First-principles data

Task: estimate the DFT-r2SCAN result for Cu4Se5S (space group Pmmn).
Answer: E_form -0.1 eV atom⁻¹

Task: estimate the the study of doping limits (r2SCAN, against HSE06's band edges) result for ordered PbZr₀.₂Ti₀.₈O₃ (space group Cmm2).
Answer: EC − EF at the n-type doping limit 0.83 eV and p-type doping limit relative to the valence band maximum 0.49 eV